First-principles data

[hybrid DFT (HSE06)] C20H26O16Zn2 (space group P-1): calculated band-gap energy = 3.69 eV
[hybrid DFT (HSE06)] Ta₂CTe₂ (space group R3̄m): calculated band-gap energy = 0.00 eV
[hybrid DFT (HSE06)] α-Cu₇PSe₆: calculated band-gap energy = 0.75 eV
[r²SCAN+rVV10] C₁₂H₁₆CuN₄O₄ (space group P2₁/c): calculated band-gap energy = 1.42 eV
[hybrid DFT (HSE06)] K3ErOs2O9 (space group P-3m1) (remark: 4f levels left out): calculated band-gap energy = 0.00 eV
[hybrid DFT (HSE06)] C₆H₅FN₂O₄ (space group Pc): calculated band-gap energy = 4.63 eV
[DFT (r2SCAN)] CuInTiSe₃ (space group Cmcm): calculated band-gap energy = 0.00 eV
[hybrid DFT (HSE06)] RbMnW₂O₈ (space group C2/m): calculated band-gap energy = 3.47 eV